{"compound": "Li2TlPO4", "space_group": "I-42m", "method": "DFT (r2SCAN)", "lowest optical phonon at the zone centre (negative if imaginary) [cm⁻¹]": 52.94}